First-principles data

Calculations on a (110) slab of antifluorite lithium selenide (17.0 Å slab) with HSE06@PBE yield a calculated band gap of 3.94 eV.

With HSE06@PBE, we obtain for GeSiO4 (Cmmm) a calculated max. energy gap near E_F of 4.640 eV and a calculated HOMO-LUMO energy gap ΔE_HL of 4.640 eV.

Calculations on a (11-20) slab of RuMo (R-3m) (9.7 Å slab) with DFT (PBEsol) yield an electronic density of states near the Fermi level (within about 0.2 eV) of 1.104 states/eV per atom.

With rev-vdW-DF2, we obtain for a nanosheet of Ge2Bi3SbTe8 (Pm) (2-layer slab) a mean nearest-neighbour distance of 3.015 Å, an out-of-plane distance between the outermost atoms of 24.86 Å and a mean interlayer spacing ⟨d⟩ of 13.83 Å.

Calculations on a neutral Ge vacancy (next to 1 Ge and 3 Si) in Ge3Si5 (Cmm2) (32-atom cell, Ge-rich) with r2SCAN meta-GGA yield a defect formation energy of 3.66 eV.

With r2SCAN meta-GGA, we obtain for a (111) slab of L12 Fe3Pt (8.6 Å slab) a workfunction of 4.93 eV.

With PBE+rVV10L, we obtain for a sheet of mackinawite (FeS) (P4/nmm) (3 layers) (remark: doubtful) a workfunction of 4.91 eV.

Calculations on a (11-20) slab of Si2CGe (P3m1) (7.1 Å slab) with DFT (PBE) yield a mean nearest-neighbour distance of 1.999 Å, a height difference between the highest and lowest nuclei in the film of 6.549 Å and a minimum interatomic distance of 1.800 Å.

Calculations on Ca3Hg3AsP2 (P-62m) with PBE+D3(BJ) yield an electronic density of states near the Fermi level (within about 0.4 eV) of 0.396 states/eV per atom.

With DFT (PBEsol), we obtain for a (11-20) slab of ZrTi2 (P-6m2) (4.7 Å slab) a workfunction of 3.71 eV.

With DFT (PBE), we obtain for a (100) slab of Sc2GaAl3N6 (C2/m) (13.6 Å slab) a mean nearest-neighbour distance of 2.028 Å, a height difference between the highest and lowest nuclei in the film of 12.16 Å and a minimum interatomic distance of 1.911 Å.

With DFT-LDA, we obtain for the (100) surface of Sc3In2N5 (C2/m) (14.0 Å film) an EA of 3.56 eV.

Calculations on Hg4SeTe3 (Cm) with DFT (PBEsol) (remark: doubtful: it includes the strain energy of another functional's geometry) yield an enthalpy of formation of -0.17 eV per atom.

When bulk MoIr (Pmma) is measured, the band gap is 0 eV (a metal, no gap). With DFT (PBEsol), we obtain for a (001) slab of AuCd-type MoIr (9.6 Å slab) a calculated band gap of 0.00 eV.

Calculations on the (010) surface of IrPd2NiGe2 (P21/m) (5.7 Å film) with DFT (PBE) yield a calculated band gap of 0.00 eV.

With DFT (PBE), we obtain for the (100) surface of MnPBr (Pca21) (8.8 Å film) (remark: not the ground state; doubtful) an electronic density of states near the Fermi level (within about 0.2 eV) of 0.253 states/eV per atom and a near-E_F spin polarization of -67.18 %.

Experimentally, SnO2 (P42/mnm) has a band gap of 3.6 eV (bulk). Calculations on rutile SnO2 (P42/mnm) with RPBE yield a calculated lowest direct band-gap energy E_dir of 1.084 eV.

With DFT (PBEsol), we obtain for RbK5F6 (C2/m) an effective mass of electrons of 0.52 m_0.

With DFT-LDA, we obtain for KLiNb2O6 (R3) a V/N of 11.8 Å³/atom.

With DFT (PBEsol), we obtain for substitutional Ni on the Co site (Ni_{Co}) in TiTaRuCo (P4mm) (x_Ni = 25%) a cell parameter a of 3.027 Å, a c-axis lattice parameter of 6.157 Å, a mean dopant-site bond length (CN = 14) of 2.804 Å and a change in cell volume per atom of 0.107 %.

With DFT (PBEsol), we obtain for Cd4ZnSe5 (Cm) a direction-averaged hole mass m_h (harmonic mean) of 0.174 m_0.

With PBE+U, we obtain for the (100) surface of rutile VO2 (P42/mnm) (4.6 Å film) (remark: doubtful) an electronic density of states near the Fermi level (within about 0.2 eV) of 0.792 states/eV per atom.

Calculations on a (11-20) slab of PtCoO2 delafossite (8.4 Å slab) with PBE+U (remark: doubtful: it includes the strain energy of another functional's geometry) yield a surface energy σ of 1.71 J/m^2.

With PBE+D3(BJ), we obtain for a (11-20) slab of Hg3S2Te (P3m1) (8.5 Å slab) an EA of 4.38 eV.